DFT results

[HSE06] Fe on Ga's site with added H near the interface of Al2O3 on GaN(0001), 3.4 Å into the GaN from interface 1, the Ga face, (0001), of GaN against Al2O3 (remark: one site in one model; the passivant doesn't stay bonded at the defect; its depth differs with its charge; not checked against measurements): E_bind of H (isolated-atom reference, positive = stable against loss of the atom), same charge +1 with and without the atom = 3.28 eV, hydrogen binding energy referenced to the free atom (Fermi energy at the GaN valence-band maximum, positive if favourable) = 3.26 eV
[HISS] dangling bond on a Si atom bonded to three N, with H added, near the interface of Si3N4 on the polar orientations of Al0.25Ga0.75N, 5.1 Å into the amorphous Si3N4 from interface 2, the N face, (000-1), of Al0.25Ga0.75N against Si3N4 (remark: one site in one model; a lower structure may be missing; not checked against measurements): energy gain on capture of a neutral H atom from vacuum (Fermi level at the centre of the Al0.25Ga0.75N gap, positive if exothermic) = 4.10 eV, H removal energy referenced to the free atom at E_F = E_v + E_g of Al0.25Ga0.75N (positive if bound) = 3.25 eV
[HISS] N_O + H near the interface of amorphous Al2O3 on amorphous InGaZnO4, 0.2 Å into the amorphous InGaZnO4 from interface 1 (remark: one site in one model; includes a wider rearrangement of the stack; its depth differs with its charge; the passivant doesn't stay bonded at the defect; an unsure charge correction; not checked against measurements): dissociation energy for release of a free H atom, E_F = E_VBM of a-InGaZnO4 = 5.85 eV, detachment energy of hydrogen as a free atom when the Fermi level lies at midgap of amorphous InGaZnO4 = 4.07 eV
[HSE06] O vacancy with added H near the amorphous Al2O3/amorphous In3GaZn2O8 interface, 5.2 Å into the amorphous Al2O3 from interface 1 (remark: one site in one model; the defect moves or rebonds away from this site; a lower state of another sort isn't counted; a lower structure may be missing; the passivant doesn't stay bonded at the defect; includes a wider rearrangement of the stack; not checked against measurements): detachment energy of hydrogen as a free atom when the Fermi level lies at midgap of amorphous In3GaZn2O8 = 4.31 eV, energy released on binding a free H atom, with the Fermi level at the conduction-band minimum of amorphous In3GaZn2O8 = 3.18 eV
[HSE06] Mg_Ga + H near the interface of amorphous HfO2 on amorphous InGaZnO4, 3.1 Å into the amorphous InGaZnO4 from interface 1 (remark: one site in one model; includes a wider rearrangement of the stack; not checked against measurements): energy released on binding a free H atom, with the Fermi level at the conduction-band minimum of amorphous InGaZnO4 = 3.46 eV
[HSE06] O vacancy with added H near the amorphous SiO2/amorphous InGaZnO4 interface, 6.4 Å into the amorphous InGaZnO4 from interface 1 (remark: one site in one model; the defect moves or rebonds away from this site; a lower structure may be missing; the passivant doesn't stay bonded at the defect; includes a wider rearrangement of the stack; an unsure charge correction; its depth differs with its charge; not checked against measurements): dissociation energy for release of a free H atom, E_F = E_VBM of a-InGaZnO4 = 5.27 eV, detachment energy of hydrogen as a free atom when the Fermi level lies at midgap of amorphous InGaZnO4 = 3.96 eV, energy released on binding a free H atom, with the Fermi level at the conduction-band minimum of amorphous InGaZnO4 = 2.65 eV
[r2SCAN] (V_N + H) near the interface of polar-oriented GaN with overlying Si3N4, 1.2 Å into the amorphous Si3N4 from interface 1, the Ga face, (0001), of GaN against Si3N4 (remark: one site in one model; not checked against measurements): E_bind of H (isolated-atom reference, positive = stable against loss of the atom), same charge +1 with and without the atom = 2.21 eV, E_bind of H (isolated-atom reference, positive = stable against loss of the atom), same charge 0 with and without the atom = 3.02 eV, H removal energy referenced to the free atom at E_F = E_v + E_g of GaN (positive if bound) = 2.97 eV
[HSE06] V_O+H near the interface of the HfO2/SiO2/Si(001) stack (model 2), 0.8 Å into the amorphous SiO2 from interface 1, the upper (001) face of Si against SiO2 (remark: one site in one model; not checked against measurements): binding energy E_b with respect to a free H atom (E_F at the Si VBM, E_b > 0 if bound) = 1.70 eV, E_bind (isolated H atom reference, E_F = E_V + E_g/2 of Si, > 0 if bound) = 1.14 eV